First-principles data

1. ordered Mg$_{0.5}$Zn$_{0.5}$O in P3m1, V$_{O}$, position 1a, x/a = 0, y/b = 0, z/c = 0.61: r²SCAN with HSE06 band edges (remark: further charges may be stable) zero-phonon line (ZPL) for hole capture at q = 0 1.87 eV, relaxation energy for hole capture in charge state 0 1.08 eV, mean phonon energy E$_{ph}$ for capture of a hole by the 0 charge state 33 meV, lower bound on the Huang–Rhys factor S for hole capture in charge state 0 32.9, classical barrier height E$_b$ for nonradiative h⁺ capture at q = 0 0.15 eV, photoluminescence peak energy for radiative recombination of a valence-band hole with the defect in charge state 0 0.80 eV
2. Mg2Ti3O8 in C2/m, (31-1) surface, ending in O over O and TiO, from the bulk band edges: HSE E$_{vac}$ − E$_{VBM}$ 8.00 eV
3. DyNiP in P6$_3$/mmc, (10$\bar{1}$4) surface, terminated by NiP over 2 Dy: r²SCAN displacement of surface nickel atoms away from the middle of the slab -0.19 Å, displacement of surface phosphorus atoms away from the middle of the slab -0.14 Å
4. pyrite-type manganese diselenide: r²SCAN E$_{form}$ -0.63 eV atom⁻¹ [measured: formation enthalpy -40 kcal/mol]
5. YbPdIn2 in Cmcm, dilute Al solute: r²SCAN (remark: it replaces In) solution energy E$_{sol}$ at solute saturation 0.30 eV, change in volume on solute incorporation -6.4 Å³ per solute atom
6. TlDySe$_2$ in R$\bar{3}$m, Dy$_{Tl}$: r²SCAN+rVV10 with HSE06 band edges (remark: further charges may be stable; 4f levels left out) (2+/1+) level relative to the valence band maximum 1.34 eV, (2+/1+) level's depth below the conduction band minimum 0.36 eV, (1+/0) level relative to the valence band maximum 1.53 eV, (1+/0) level's depth below the conduction band minimum 0.17 eV
7. Ba2CaPd3O6 in Fmmm, Pd vacancy, site 16n at 0.16 0 0.15: HSE (remark: further charges may be stable) (1-/2-) level relative to the valence band maximum 0.54 eV, (1-/2-) level's depth below the conduction band minimum 2.52 eV
8. monoclinic HfO2 in P21/c, Mg on Hf's site next to Ta on Hf's site: HSE (remark: the host may rearrange around Mg_Hf–Ta_Hf(+1)) total magnetic moment in charge state +1 0 μB